Formula  Space group  Method  Result
cubic LiScNiSn  F-43m, no. 216  r2SCAN meta-GGA  energy above the convex hull 0.0 meV per atom; E_coh 4.01 eV atom⁻¹; volumetric mass density 6.12 g/cm3; energy of formation including the spin-orbit interaction -0.626 eV atom⁻¹
tetragonal Sc2CuGa2  P4/mbm, no. 127  r2SCAN meta-GGA  closest Cu–Ga contact distance 2.51 Å; closest Sc–Ga contact distance 2.76 Å